Calculated properties

| Compound | Symmetry | System | Functional | Remark | Result |
|---|---|---|---|---|---|
| β-Ga<sub>2</sub>O<sub>3</sub> | - | Sb atom occupying a Ga lattice site (Sb<sub>Ga</sub>), charge 0, on the Ga site with 6 O at 1.94 to 2.07 Å, atom: O with 3 Ga at 1.85 to 1.96 Å, 3.3 Å from the defect | DFT-r2SCAN | - | Bader charge of O (ground state) -1.30 e; change in the Bader charge of O (from the perfect crystal) 0.00 e |
| low quartz (SiO<sub>2</sub>) | - | C-Ga pair (C<sub>Si</sub>–Ga<sub>Si</sub>), charge -1 | DFT-r2SCAN | - | Bader charge of O (one atom 2.9 Å from the defect's centre) -1.50 e; Bader charge of Si (one atom 3.2 Å from the defect's centre) 3.26 e; Bader charge of O (one atom 3.3 Å from the defect's centre) -1.63 e; Bader charge of Si (one atom 3.5 Å from the defect's centre) 3.25 e; Bader charge of Si (one atom 3.6 Å from the defect's centre) 3.25 e; Bader charge of Si (one atom 3.8 Å from the defect's centre) 3.25 e |
| monoclinic HfO2 | P21/c | P on Hf's site, charge +1, atom: O with 1 P at 1.56 Å and 2 Hf at 2.26 to 2.27 Å, 1.6 Å from the defect | DFT-r2SCAN | - | Bader charge of O (ground state) -1.49 e; change in the Bader charge of O (from the perfect crystal) -0.20 e |
| a-HfO<sub>2</sub> between two TiN(001) contacts | - | O atom (bonded to 1 Ti at 2.23 Å and 4 Hf at 2.27 to 2.52 Å; 2.2 Å into the amorphous HfO2 from the electrode's outer plane) in a stack | DFT-r2SCAN | one small model of the interface; the stack has a lower, rebuilt form | Bader charge of O (ground state) -1.43 e; gain of electrons on the atom with a core hole (in the bands within about 1 eV of the Fermi level) 0.00 |
| monoclinic ZrO<sub>2</sub> | P2<sub>1</sub>/c | Cl-O pair (Cl<sub>O</sub>–O<sub>i</sub>), charge -1, on the O site with 3 Zr at 2.05 to 2.16 Å | DFT-r2SCAN | - | Bader charge of O (one atom 2.9 Å from the defect's centre) -1.29 e; Bader charge of O (one atom 3.1 Å from the defect's centre, the lower in value of 2 sorts there) -1.35 e; Bader charge of O (one atom 3.1 Å from the defect's centre, the higher in value of 2 sorts there) -1.29 e; Bader charge of O (one atom 3.2 Å from the defect's centre, the lower in value of 2 sorts there) -1.35 e; Bader charge of O (one atom 3.2 Å from the defect's centre, the higher in value of 2 sorts there) -1.27 e; Bader charge of O (one atom 3.3 Å from the defect's centre) -1.29 e |
| HfZrO4 | Pc | vacancy of O next to a vacancy of Zr, polar orthorhombic phase, Hf and Zr in alternate (001) planes, charge -2, on the O site with 2 Zr at 2.04 to 2.16 Å and 1 Hf at 2.13 Å | DFT-r2SCAN | - | Bader charge of O (one atom 2.3 Å from the defect's centre) -1.25 e; Bader charge of O (one atom 2.6 Å from the defect's centre) -1.27 e; Bader charge of O (one atom 2.8 Å from the defect's centre, the lower in value of 2 sorts there) -1.32 e; Bader charge of O (mean over 2 atoms 2.8 Å from the defect's centre, the higher in value of 2 sorts there) -1.25 e; Bader charge of O (one atom 3.0 Å from the defect's centre) -1.33 e; Bader charge of Hf (one atom 3.0 Å from the defect's centre) 2.61 e |
| clean Si(100)-p(2×2) surface with asymmetric dimers | - | O atom (bonded to C; 4.1 Å above the adsorbate-free surface's top heavy atom) of intact adsorbed W(CO)6, coverage 0.85 per nm² | r²SCAN on r²SCAN+rVV10 geometries | at best metastable, as a reacted form is lower; less sure, as electrons probably drifted into a level that the hole pulls down | Bader charge of O (with the core hole, counting its charge) -0.69 e; adsorbate's gain of Bader electrons with the core hole (which overstates the charge transfer) 0.34 |
| hydroxylated α-Al<sub>2</sub>O<sub>3</sub>(0001) surface with 15.3 bridging OH groups per nm² | - | O atom (in C10H14IrO4; bonded to C and Ir; O-C 1.29 Å, O-Ir 2.05 Å) of the adsorbed product of the step O-H* + Ir(acac)3 → O-Ir(acac)2* + Hacac, coverage 0.73 per nm² | r²SCAN on r²SCAN+rVV10 geometries | the product may have lower forms | Bader charge of O (ground state) -1.15 e; Bader charge of O (with the core hole, counting its charge) -0.71 e; adsorbate's gain of Bader electrons with the core hole (which overstates the charge transfer) 0.20 |